Calculated properties

Crystal & System & Functional & Remark & Result \\
\hline
hydroxylated monoclinic HfO2(-111), with 2.3 terminal OH and 2.3 bridging OH per nm² & reaction [C6H6N]* + Hf(NMe2)4 → NMe2* + [C6H6N]Hf(NMe2)3 (Hf(NMe2)4 = tetrakis(dimethylamido)hafnium) at a full inhibitor layer of aniline (bound by aniline + OH* → C6H6N* + H2O; 4.6 per nm²), 1.31 nm² cell, gas at 10 Pa & transition-state theory on r2SCAN+rVV10 & not checked against measurements; from a constrained structure, not a true saddle; the final products' energy is unknown; with estimated vibrations & log10 of the net turnover frequency in s⁻¹ at 150 °C, neglecting competing reactions -92.6; log10 of the net turnover frequency in s⁻¹ at 250 °C, neglecting competing reactions -76.6; log10 of the net turnover frequency in s⁻¹ at 350 °C, neglecting competing reactions -65.7 \\
bare Ru(0001) slab & reaction TiI4 → TiI3* + I* at a full inhibitor layer of butanethiol (bound by BuSH → C4H9S* + ½ H2; 5.7 per nm²), cell footprint 1.57 nm² & optB88-vdW//r2SCAN+rVV10 & not checked against measurements; its electronic state is in doubt; the inhibitors move aside, over an unknown barrier; the top may be a constrained point on the way into the layer & transition-state energy relative to the separated reactants 3.52 eV \\
bare TiN(100) & reaction SiMe2(nOct)(NMe2) → SiMe2(nOct)* + NMe2* (SiMe2(nOct)(NMe2) = (dimethylamino)dimethyl(octyl)silane), 1.78 nm² cell & rev-vdW-DF2//r2SCAN+rVV10 & r2SCAN+rVV10 missed its lab check on barriers; crowded by its periodic images & activation barrier relative to the adsorbed state 1.51 eV \\
amorphous SiO$_2$ film surface with an areal OH density of 4.1/nm² & reaction O-[C3H9Si]* + Ir(MeCp)(chd) → O-Ir(chd)* + [C3H9Si]MeCp (Ir(MeCp)(chd) = (1,3-cyclohexadiene)(methylcyclopentadienyl)iridium) at a full inhibitor layer of (dimethylamino)trimethylsilane (bound by SiMe3(NMe2) + H* → SiC3H9* + C2H7N; 2.8 per nm²), less one molecule per cell,, 1.45 nm² surface unit cell, gas-phase pressure of 10 Pa & transition-state theory on optB88-vdW//r2SCAN+rVV10 & not checked against measurements; from a constrained structure, not a true saddle; one patch of a glass that a learned potential made; the slab has a lower form; with estimated vibrations & log10 k$_{fwd}$ (k$_{fwd}$ in s⁻¹, adsorbed reactant) at 250 °C -19.6 \\
W(110) with a (2×1) overlayer of 0.5 ML O in threefold hollow sites & reaction MoO2Cl2 → MoO2Cl* + Cl* at a full inhibitor layer of aniline (bound by aniline → C6H6N* + ½ H2; 3.5 per nm²), less one molecule per cell,, cell footprint 1.70 nm² & rev-vdW-DF2//r2SCAN+rVV10 & not checked against measurements; an unconfirmed saddle & transition-state energy relative to the separated reactants -1.68 eV; activation barrier relative to the adsorbed state 0.46 eV; inhibitor-induced shift in transition-state energy (inhibited minus uninhibited surface, each at its best site) 0.08 eV \\